[r2SCAN meta-GGA] KCo2P2 (space group I4/mmm), wavelength: 633, thickness: 10: chroma C* = 18, share of sunlight that a flat surface absorbs = 57 %, transmittance of daylight through a film 10 nm thick = 33 %, width of the hyperbolic range of photon energy = 0.26 eV, contrast of the reflectance between polarisations at 633 nm = 14 points
[r²SCAN+rVV10] NiAs-type CuSn, wavelength: 633, thickness: 10: chroma C* = 3, share of sunlight that a flat surface absorbs = 21 %, share of daylight that a film 10 nm thick passes = 14 %, width of the hyperbolic range of photon energy = 0.00 eV
[r2SCAN meta-GGA] tetragonal GdAsSe (space group P4/nmm), wavelength: 633, thickness: 10: chroma C* = 19, share of sunlight that a flat surface absorbs = 48 %, transmittance of daylight through a film 10 nm thick = 65 %, width of the hyperbolic range of photon energy = 1.72 eV, contrast of the reflectance between polarisations at 633 nm = 32 points
[r2SCAN meta-GGA] GdFeSi (space group P4/nmm), wavelength: 633, thickness: 10: chroma C* = 4, share of sunlight that a flat surface absorbs = 50 %, share of daylight that a film 10 nm thick passes = 31 %, width of the hyperbolic range of photon energy = 0.00 eV